Relaxed structures from a DFT study of cyclo[C(CH2CH3)(SiH)CHCHCHCH] adsorbed on Co/Si-terminated CoSi2(110)

They can include metastable forms and reference structures, such as a clean host or a free molecule. Learned potentials proposed many of the starting structures, and made any amorphous part.

A slab (C7Co30H10Si61), relaxed in rev-vdW-DF2 with the first 54 atoms held:
108
Lattice="11.3475 0 0 -3.7825 10.6985 0 0 0 27.5" pbc="T T F"
Co 0 0 6
Si 6.935 0.446 6
Si 9.456 1.337 6
Co 5.043 1.783 6
Si 0.63 2.229 6
Si 3.152 3.12 6
Co -1.261 3.566 6
Si 5.674 4.012 6
Si 8.195 4.904 6
Co 3.783 5.349 6
Si -0.63 5.795 6
Si 1.891 6.687 6
Co -2.522 7.132 6
Si 4.413 7.578 6
Si 6.935 8.47 6
Co 2.522 8.915 6
Si -1.891 9.361 6
Si 0.63 10.253 6
Si 1.261 0.446 7.891
Co 8.195 0.892 7.891
Si 3.783 1.337 7.891
Si 6.304 2.229 7.891
Co 1.891 2.675 7.891
Si 8.826 3.12 7.891
Si 0 4.012 7.891
Co 6.935 4.458 7.891
Si 2.522 4.904 7.891
Si 5.043 5.795 7.891
Co 0.63 6.241 7.891
Si 7.565 6.687 7.891
Si -1.261 7.578 7.891
Co 5.674 8.024 7.891
Si 1.261 8.47 7.891
Si 3.782 9.361 7.891
Co -0.63 9.807 7.891
Si 6.304 10.253 7.891
Co 0 0 9.783
Si 6.935 0.446 9.783
Si 9.456 1.337 9.783
Co 5.043 1.783 9.783
Si 0.63 2.229 9.783
Si 3.152 3.12 9.783
Co -1.261 3.566 9.783
Si 5.674 4.012 9.783
Si 8.195 4.904 9.783
Co 3.783 5.349 9.783
Si -0.63 5.795 9.783
Si 1.891 6.687 9.783
Co -2.522 7.132 9.783
Si 4.413 7.578 9.783
Si 6.935 8.47 9.783
Co 2.522 8.915 9.783
Si -1.891 9.361 9.783
Si 0.63 10.253 9.783
Co 8.213 0.896 11.629
Co 1.906 2.672 11.61
Co 0.616 6.239 11.637
Co -0.648 9.822 11.602
Si 1.245 0.462 11.687
Si 3.788 1.328 11.661
Si 6.31 2.216 11.675
Si 8.826 3.129 11.677
Si 0.015 4.006 11.675
Si 2.497 4.898 11.667
Si 7.581 6.681 11.688
Si -1.257 7.591 11.665
Si 1.236 8.489 11.653
Si 3.779 9.383 11.684
Si 6.31 10.254 11.671
Co 6.893 4.47 11.768
Si 4.946 5.761 11.835
Co 5.651 7.989 11.754
Si 6.956 0.465 13.538
Si 9.47 1.351 13.503
Co 5.04 1.742 13.509
Si 3.146 3.021 13.512
Co -1.197 3.562 13.515
Si 1.809 6.787 13.502
Si 7.007 8.549 13.478
Co 2.48 8.956 13.502
Si -1.839 9.427 13.527
Si 0.588 10.245 13.521
Co 0.001 0.028 13.559
Si 0.687 2.253 13.557
Si 5.615 3.977 13.648
Si 8.269 4.835 13.573
Si -0.663 5.835 13.559
Co -2.528 7.252 13.559
Si 4.355 7.577 13.619
Co 3.506 5.285 13.694
Si 7.738 6.318 15.295
C 5.45 4.643 15.517
C 4.743 6.996 15.471
C 3.549 6.076 15.642
C 3.951 4.731 15.663
C 5.931 6.08 15.897
H 3.343 3.936 16.097
H 2.599 6.421 16.054
H 4.686 7.905 16.088
H 5.924 3.881 16.157
H 8.596 6.113 16.51
C 6.004 6.131 17.458
H 7.35 7.851 17.653
H 6.731 5.37 17.79
H 5.024 5.818 17.861
H 5.634 8.258 17.858
C 6.391 7.484 18.053
H 6.5 7.403 19.144

A slab (C7Co30H10Si61), relaxed in rev-vdW-DF2 with the first 54 atoms held:
108
Lattice="11.3475 0 0 -3.7825 10.6985 0 0 0 27.5" pbc="T T F"
Co 0 0 6
Si 6.935 0.446 6
Si 9.456 1.337 6
Co 5.043 1.783 6
Si 0.63 2.229 6
Si 3.152 3.12 6
Co -1.261 3.566 6
Si 5.674 4.012 6
Si 8.195 4.904 6
Co 3.783 5.349 6
Si -0.63 5.795 6
Si 1.891 6.687 6
Co -2.522 7.132 6
Si 4.413 7.578 6
Si 6.935 8.47 6
Co 2.522 8.915 6
Si -1.891 9.361 6
Si 0.63 10.253 6
Si 1.261 0.446 7.891
Co 8.195 0.892 7.891
Si 3.783 1.337 7.891
Si 6.304 2.229 7.891
Co 1.891 2.675 7.891
Si 8.826 3.12 7.891
Si 0 4.012 7.891
Co 6.935 4.458 7.891
Si 2.522 4.904 7.891
Si 5.043 5.795 7.891
Co 0.63 6.241 7.891
Si 7.565 6.687 7.891
Si -1.261 7.578 7.891
Co 5.674 8.024 7.891
Si 1.261 8.47 7.891
Si 3.782 9.361 7.891
Co -0.63 9.807 7.891
Si 6.304 10.253 7.891
Co 0 0 9.783
Si 6.935 0.446 9.783
Si 9.456 1.337 9.783
Co 5.043 1.783 9.783
Si 0.63 2.229 9.783
Si 3.152 3.12 9.783
Co -1.261 3.566 9.783
Si 5.674 4.012 9.783
Si 8.195 4.904 9.783
Co 3.783 5.349 9.783
Si -0.63 5.795 9.783
Si 1.891 6.687 9.783
Co -2.522 7.132 9.783
Si 4.413 7.578 9.783
Si 6.935 8.47 9.783
Co 2.522 8.915 9.783
Si -1.891 9.361 9.783
Si 0.63 10.253 9.783
Co 1.887 2.614 11.597
Si 2.581 4.782 11.633
Si 5.098 5.888 11.567
Co -0.595 9.804 11.608
Si 1.253 0.412 11.707
Co 8.171 0.89 11.688
Si 3.815 1.331 11.669
Si 6.32 2.247 11.659
Si 8.821 3.159 11.701
Si 0.029 3.985 11.671
Co 6.885 4.489 11.714
Co 0.696 6.195 11.749
Si 7.57 6.727 11.687
Si -1.222 7.573 11.699
Co 5.624 8.089 11.669
Si 1.262 8.442 11.706
Si 3.693 9.377 11.737
Si 6.322 10.296 11.695
Co 4.292 4.861 13.41
Si 2.269 6.351 13.404
Si 9.505 1.38 13.499
Co 5.101 1.916 13.55
Si 3.052 2.956 13.526
Co -1.196 3.618 13.509
Co 8.774 7.271 13.521
Si 6.914 8.544 13.491
Si 0.629 10.334 13.506
Co 0.014 0.023 13.604
Si 6.886 0.395 13.589
Si 0.684 2.262 13.594
Si 8.316 5.002 13.601
Si 4.466 7.642 13.564
Si -1.8 9.473 13.561
Si -0.613 6.025 13.682
Co 2.408 8.76 13.716
Si 6.236 3.889 13.96
C 1.728 5.869 15.177
H 1.643 4.784 15.314
Si 4.543 6.111 15.307
C 0.423 6.658 15.257
C 0.99 8.071 15.366
H 0.331 8.899 15.63
C 2.347 8.032 15.767
C 2.782 6.587 16.04
H -0.191 6.458 16.158
H 2.825 8.863 16.294
H 5.608 6.141 16.365
H 2.184 4.164 17.434
H 3.927 4.484 17.559
C 2.687 6.288 17.55
C 2.934 4.821 17.899
H 1.687 6.592 17.913
H 3.413 6.927 18.084
H 2.888 4.664 18.986

A slab (C7Co30H10Si61), relaxed in rev-vdW-DF2 with the first 54 atoms held:
108
Lattice="11.3475 0 0 -3.7825 10.6985 0 0 0 27.5" pbc="T T F"
Co 0 0 6
Si 6.935 0.446 6
Si 9.456 1.337 6
Co 5.043 1.783 6
Si 0.63 2.229 6
Si 3.152 3.12 6
Co -1.261 3.566 6
Si 5.674 4.012 6
Si 8.195 4.904 6
Co 3.783 5.349 6
Si -0.63 5.795 6
Si 1.891 6.687 6
Co -2.522 7.132 6
Si 4.413 7.578 6
Si 6.935 8.47 6
Co 2.522 8.915 6
Si -1.891 9.361 6
Si 0.63 10.253 6
Si 1.261 0.446 7.891
Co 8.195 0.892 7.891
Si 3.783 1.337 7.891
Si 6.304 2.229 7.891
Co 1.891 2.675 7.891
Si 8.826 3.12 7.891
Si 0 4.012 7.891
Co 6.935 4.458 7.891
Si 2.522 4.904 7.891
Si 5.043 5.795 7.891
Co 0.63 6.241 7.891
Si 7.565 6.687 7.891
Si -1.261 7.578 7.891
Co 5.674 8.024 7.891
Si 1.261 8.47 7.891
Si 3.782 9.361 7.891
Co -0.63 9.807 7.891
Si 6.304 10.253 7.891
Co 0 0 9.783
Si 6.935 0.446 9.783
Si 9.456 1.337 9.783
Co 5.043 1.783 9.783
Si 0.63 2.229 9.783
Si 3.152 3.12 9.783
Co -1.261 3.566 9.783
Si 5.674 4.012 9.783
Si 8.195 4.904 9.783
Co 3.783 5.349 9.783
Si -0.63 5.795 9.783
Si 1.891 6.687 9.783
Co -2.522 7.132 9.783
Si 4.413 7.578 9.783
Si 6.935 8.47 9.783
Co 2.522 8.915 9.783
Si -1.891 9.361 9.783
Si 0.63 10.253 9.783
Co 8.205 0.842 11.648
Si 8.814 3.075 11.642
Co 6.986 4.467 11.625
Si 5.087 5.784 11.627
Co 5.624 8.024 11.613
Co -0.616 9.838 11.603
Si 1.252 0.417 11.691
Si 3.802 1.367 11.654
Si 6.34 2.229 11.666
Co 1.86 2.66 11.692
Si -0.018 4.021 11.721
Si 2.526 4.907 11.704
Si 7.534 6.72 11.679
Si -1.279 7.617 11.721
Si 1.243 8.47 11.659
Si 3.727 9.332 11.726
Si 6.317 10.212 11.691
Co 0.621 6.252 11.8
Si 3.278 3.103 13.421
Co 5.13 1.79 13.526
Si 0.512 2.103 13.504
Co 9.986 3.492 13.486
Co 3.978 5.28 13.464
Co 8.638 7.382 13.543
Si 0.611 10.337 13.464
Si 6.955 0.364 13.567
Si 9.489 1.211 13.56
Si 5.843 3.973 13.596
Si 8.172 5.028 13.585
Si -0.847 5.864 13.581
Si 4.351 7.567 13.592
Co 2.391 8.823 13.608
Si -1.678 9.447 13.607
Co 7.611 10.494 13.576
Si 2.026 6.54 13.676
Si 6.598 8.417 13.678
H 1.558 4.552 15.146
C 1.382 5.628 15.3
Si 0.841 8.775 15.29
C -0.107 6.003 15.352
H -2.221 7.592 15.948
H -0.659 5.251 15.958
C -0.108 7.316 16.163
H 1.095 9.734 16.416
C 1.918 6.171 16.58
C -1.474 7.624 16.773
H -1.492 9.807 16.852
H 2.889 5.896 16.995
C 1.065 7.081 17.102
H -1.736 6.779 17.439
C -1.62 8.944 17.523
H 1.238 7.667 18.005
H -2.621 9.018 17.972
H -0.881 9.038 18.334

A slab (C7Co30H10Si61), relaxed in rev-vdW-DF2 with the first 54 atoms held:
108
Lattice="11.3475 0 0 -3.7825 10.6985 0 0 0 27.5" pbc="T T F"
Co 0 0 6
Si 6.935 0.446 6
Si 9.456 1.337 6
Co 5.043 1.783 6
Si 0.63 2.229 6
Si 3.152 3.12 6
Co -1.261 3.566 6
Si 5.674 4.012 6
Si 8.195 4.904 6
Co 3.783 5.349 6
Si -0.63 5.795 6
Si 1.891 6.687 6
Co -2.522 7.132 6
Si 4.413 7.578 6
Si 6.935 8.47 6
Co 2.522 8.915 6
Si -1.891 9.361 6
Si 0.63 10.253 6
Si 1.261 0.446 7.891
Co 8.195 0.892 7.891
Si 3.783 1.337 7.891
Si 6.304 2.229 7.891
Co 1.891 2.675 7.891
Si 8.826 3.12 7.891
Si 0 4.012 7.891
Co 6.935 4.458 7.891
Si 2.522 4.904 7.891
Si 5.043 5.795 7.891
Co 0.63 6.241 7.891
Si 7.565 6.687 7.891
Si -1.261 7.578 7.891
Co 5.674 8.024 7.891
Si 1.261 8.47 7.891
Si 3.782 9.361 7.891
Co -0.63 9.807 7.891
Si 6.304 10.253 7.891
Co 0 0 9.783
Si 6.935 0.446 9.783
Si 9.456 1.337 9.783
Co 5.043 1.783 9.783
Si 0.63 2.229 9.783
Si 3.152 3.12 9.783
Co -1.261 3.566 9.783
Si 5.674 4.012 9.783
Si 8.195 4.904 9.783
Co 3.783 5.349 9.783
Si -0.63 5.795 9.783
Si 1.891 6.687 9.783
Co -2.522 7.132 9.783
Si 4.413 7.578 9.783
Si 6.935 8.47 9.783
Co 2.522 8.915 9.783
Si -1.891 9.361 9.783
Si 0.63 10.253 9.783
Co 8.174 0.9 11.646
Co 6.901 4.453 11.605
Co 0.628 6.236 11.586
Co 5.709 8.015 11.608
Si 6.256 10.248 11.612
Si 1.266 0.459 11.718
Si 3.775 1.335 11.704
Si 6.303 2.231 11.663
Co 1.881 2.685 11.686
Si 8.801 3.14 11.679
Si -0.029 4.029 11.689
Si 2.528 4.926 11.69
Si 5.031 5.81 11.693
Si 7.57 6.657 11.672
Si -1.26 7.567 11.724
Si 1.283 8.448 11.715
Si 3.827 9.351 11.661
Co -0.627 9.796 11.778
Si 9.45 1.422 13.534
Co 5.095 1.83 13.497
Si 3.207 3.21 13.51
Co 8.825 6.918 13.527
Co 2.735 8.722 13.517
Si 0.829 10.209 13.527
Co 7.459 10.675 13.477
Si 6.965 0.355 13.561
Si 0.607 2.35 13.597
Co 9.989 3.7 13.554
Si 5.627 4.085 13.578
Si 7.959 4.792 13.631
Co 3.762 5.507 13.572
Si -0.491 5.85 13.593
Si 1.764 6.624 13.562
Si 7.016 8.414 13.561
Si -1.986 9.301 13.636
Si 4.731 7.614 13.666
Si 0.452 0.808 15.437
C -1.228 9.496 15.437
C 0.273 9.872 15.357
H 0.937 9.079 15.746
H -1.347 8.498 15.892
C 4.172 0.45 16.129
H 5.12 0.975 16.269
C -1.902 10.576 16.348
H -0.375 1.525 16.468
C 2.989 0.843 16.637
H 7.938 8.184 16.799
H 6.811 9.539 16.987
H 2.833 1.748 17.228
C 7.674 9.033 17.45
C -2.493 9.982 17.652
H -1.672 9.457 18.173
H 0.987 0.115 18.312
H 7.338 8.623 18.413

A slab (C7Co30H10Si61), relaxed in rev-vdW-DF2 with the first 54 atoms held:
108
Lattice="11.3475 0 0 -3.7825 10.6985 0 0 0 27.5" pbc="T T F"
Co 0 0 6
Si 6.935 0.446 6
Si 9.456 1.337 6
Co 5.043 1.783 6
Si 0.63 2.229 6
Si 3.152 3.12 6
Co -1.261 3.566 6
Si 5.674 4.012 6
Si 8.195 4.904 6
Co 3.783 5.349 6
Si -0.63 5.795 6
Si 1.891 6.687 6
Co -2.522 7.132 6
Si 4.413 7.578 6
Si 6.935 8.47 6
Co 2.522 8.915 6
Si -1.891 9.361 6
Si 0.63 10.253 6
Si 1.261 0.446 7.891
Co 8.195 0.892 7.891
Si 3.783 1.337 7.891
Si 6.304 2.229 7.891
Co 1.891 2.675 7.891
Si 8.826 3.12 7.891
Si 0 4.012 7.891
Co 6.935 4.458 7.891
Si 2.522 4.904 7.891
Si 5.043 5.795 7.891
Co 0.63 6.241 7.891
Si 7.565 6.687 7.891
Si -1.261 7.578 7.891
Co 5.674 8.024 7.891
Si 1.261 8.47 7.891
Si 3.782 9.361 7.891
Co -0.63 9.807 7.891
Si 6.304 10.253 7.891
Co 0 0 9.783
Si 6.935 0.446 9.783
Si 9.456 1.337 9.783
Co 5.043 1.783 9.783
Si 0.63 2.229 9.783
Si 3.152 3.12 9.783
Co -1.261 3.566 9.783
Si 5.674 4.012 9.783
Si 8.195 4.904 9.783
Co 3.783 5.349 9.783
Si -0.63 5.795 9.783
Si 1.891 6.687 9.783
Co -2.522 7.132 9.783
Si 4.413 7.578 9.783
Si 6.935 8.47 9.783
Co 2.522 8.915 9.783
Si -1.891 9.361 9.783
Si 0.63 10.253 9.783
Co 8.176 0.889 11.649
Co 6.903 4.444 11.607
Co 0.657 6.254 11.582
Si 7.56 6.636 11.642
Si 6.255 10.23 11.615
Si 1.271 0.463 11.673
Si 3.768 1.328 11.704
Si 6.295 2.224 11.677
Co 1.873 2.697 11.672
Si 8.795 3.14 11.665
Si -0.026 4.05 11.684
Si 2.532 4.928 11.702
Si 5.019 5.792 11.699
Si -1.252 7.556 11.702
Co 5.712 8.016 11.682
Si 1.273 8.484 11.73
Si 3.792 9.355 11.687
Co -0.643 9.797 11.761
Co 11.2 0.083 13.448
Co 5.066 1.849 13.504
Si 0.467 2.26 13.47
Si 3.173 3.151 13.499
Si -0.447 5.839 13.547
Co 8.82 6.853 13.495
Si 4.465 7.573 13.54
Co 2.605 8.884 13.549
Si -2.06 9.251 13.483
Si 6.913 0.441 13.572
Si 9.386 1.455 13.578
Co 9.967 3.733 13.552
Si 5.646 4.064 13.571
Co 3.755 5.389 13.586
Si 1.841 6.691 13.564
Si 0.665 10.298 13.629
Si 7.921 4.774 13.68
Si 6.953 8.271 13.665
C -1.398 9.109 15.307
C -0.137 10 15.411
H -1.163 8.051 15.498
Si 7.162 9.841 15.45
H 0.685 9.526 15.983
C 3.127 0.514 16.123
H 3.727 1.413 16.279
C -2.454 9.657 16.313
H 6.065 9.982 16.468
C 1.877 0.34 16.588
H 8.826 6.824 16.749
H 7.198 7.444 17.077
H 1.327 1.084 17.17
C 8.232 7.426 17.456
C -2.548 8.835 17.622
H -1.534 8.784 18.06
H -3.164 9.397 18.345
H 8.225 6.894 18.418
